DFT results

When BaLa2O4 [Fd-3m] is calculated with DFT (r2SCAN), the V/N is 20.6 A^3/atom.
We ran r2SCAN+U on Ni11 O13 Zn2 [Immm, No. 71] and found that its V/N is 9.2 A^3/atom.
When La3OsO7 [Cmcm] is calculated with DFT (r2SCAN), the V/N is 14.6 A^3/atom.
We ran r2SCAN+U on Al3 Cr1 O6 [Pc, No. 7] and found that its V/N is 8.8 A^3/atom.